With DFT-PBEsol, we obtain for Au5Zn2(110) (No. 15) (film thickness 9.1 Å) a work function φ of 4.91 eV.
Calculations on a two-dimensional crystal of TaSn3S4Se4 (No. 6) (1L) with r2SCAN+D3(BJ) yield a work function φ of 5.55 eV.
Calculations on Ta2MoN3(11-20) (No. 187) (film thickness 7.3 Å) with DFT-PBEsol yield a work function φ of 4.49 eV.
With DFT-PBEsol, we obtain for a (11-20) film of Sc2SnN (about 10 Å thick (on the ordered crystal's own axes), with Y for the outermost Sc) a work function φ of 2.83 eV.
With DFT (LDA), we obtain for YZn2Sn2(001) (No. 63) (film thickness 8.6 Å) a work function φ of 3.96 eV.
Calculations on TaMo6(100) (No. 139) (film thickness 4.7 Å) with r2SCAN+SOC yield a work function φ of 3.75 eV.
With HISS, we obtain for Mo5Pt4(110) (No. 139) (film thickness 5.9 Å) a work function φ of 4.43 eV.
With r2SCAN+SOC, we obtain for Y6GeTe3Se2(010) (No. 12) (film thickness 12.4 Å) a work function φ of 2.75 eV.
With DFT-r2SCAN, we obtain for a thin (100)-oriented layer of Pd5Ni7 (film thickness ca. 12 Å, Miller–Bravais indices {10-12} in the hexagonal parent, Fe substitution at the outermost Pd positions) a work function φ of 4.63 eV.
Calculations on a (110) film of MgIr4 (about 13 Å thick ({210} on the underlying cubic axes), with Ru for the outermost Ir) with DFT-HSE06 yield a work function φ of 4.73 eV.
With DFT-r2SCAN, we obtain for a sheet of PdZrMoSe6 (Cm) (1 layer) (remark: doubtful) a work function φ of 5.65 eV.
With rMS-RPBEl, we obtain for TiV2C(010) (No. 63) (film thickness 13.0 Å) a work function φ of 3.70 eV.
Calculations on the (100) surface of ZrAsS (Immm) (3.6 Å film) with DFT-r2SCAN yield a work function φ of 3.94 eV.
Calculations on La3In2Ga2(001) (No. 12) (film thickness 7.8 Å) with r2SCAN+SOC yield a work function φ of 3.18 eV.
Calculations on the (110) surface of MnPtCuAl (F-43m) (10.6 Å film) with mBEEF yield a work function φ of 4.74 eV.
With DFT-HSE06, we obtain for a thin (010)-oriented layer of Ta5Sn (~14 Å slab cut parallel to {110} of the cubic parent structure, with W occupying the outermost Ta sites) a work function φ of 5.12 eV.
With DFT-r2SCAN, we obtain for Hf2Te3(100) (No. 11) (film thickness 13.9 Å) a work function φ of 4.30 eV.
Calculations on Ta2NbP3(10-10) (No. 155) (film thickness 8.2 Å) with DFT-r2SCAN yield a work function φ of 4.14 eV.
Calculations on the (110) surface of Ti2WRh (P4/mmm) (6.6 Å film) with DFT-HSE06 yield a work function φ of 4.54 eV.
Calculations on CaLaSe2(001) (No. 141) (film thickness 8.9 Å) with DFT-HSE06 (remark: doubtful) yield a work function φ of 2.17 eV.
With r2SCAN+D3(BJ)-ATM, we obtain for Y3PtIn3Sn2(10-10) (No. 189) (film thickness 6.5 Å) (remark: doubtful) a work function φ of 3.63 eV.
Calculations on a thin (100)-oriented layer of Sc3PdO (thickness t ≈ 9 Å (ordered-cell indices)) with DFT-r2SCAN yield a work function φ of 2.84 eV.
Calculations on Ti3Ge2(100) (No. 127) (film thickness 6.7 Å) with MS0 yield a work function φ of 3.91 eV.
With DFT-r2SCAN, we obtain for Ru2PtGa3(010) (No. 65) (film thickness 12.7 Å) a work function φ of 4.74 eV.
With HISS, we obtain for WNiSi(001) (No. 62) (film thickness 3.5 Å) a work function φ of 4.30 eV.
Calculations on RuRh(10-10) (No. 164) (film thickness 9.3 Å) with DFT-PBEsol yield a work function φ of 5.03 eV.
Calculations on the (11-20) surface of BaLaTe2 (R-3m) (9.3 Å film) with DFT-HSE06 yield a work function φ of 2.53 eV.
Calculations on LaRhGe(110) (No. 109) (film thickness 6.1 Å) with r2SCAN+SOC yield a work function φ of 2.37 eV.
With DFT-PBEsol, we obtain for Ti3Fe4Ga(110) (No. 123) (film thickness 10.3 Å) a work function φ of 4.64 eV.
Calculations on MnIr4(110) (No. 87) (film thickness 4.2 Å) with DFT-HSE06 (remark: not the ground state) yield a work function φ of 4.89 eV.
Calculations on AuCu3(100) (No. 139) (film thickness 3.7 Å) with DFT-HSE06 (remark: doubtful) yield a work function φ of 4.73 eV.
With optB88-vdW, we obtain for a thin (110)-oriented layer of VFeGa (thickness ≈ 10 Å, In substituted for the outermost Ga) a work function φ of 4.32 eV.